Calculated properties

crystal  symmetry  case  functional  remark  result  experiment
SbAsTe₃  R3c  spin polarization neglected  r2SCAN+rVV10  -  crystal density 6.07 g/cm^3; cohesive energy of the solid 2.71 eV per atom  -
chalcopyrite BeSnAs2  I-42d  (114) surface  DFT (r2SCAN)  may be polar  surface energy 0.92 J/m^2  -
Zr  I4/mcm  -  DFT (r2SCAN)  -  crystal density 6.29 g/cm^3; energy relative to competing phases 326 meV per atom; cohesive energy of the solid 5.36 eV per atom; density of states at the Fermi energy 1.25 per eV per atom  Zr (P63/mmc): density 6500 kg/m³ (343 K), cohesive energy 6.25 eV per atom (0 K)
FeB₂  Pmmn  -  DFT (r2SCAN)  -  magnetic moment per atom 0.00 Bohr magnetons per atom  -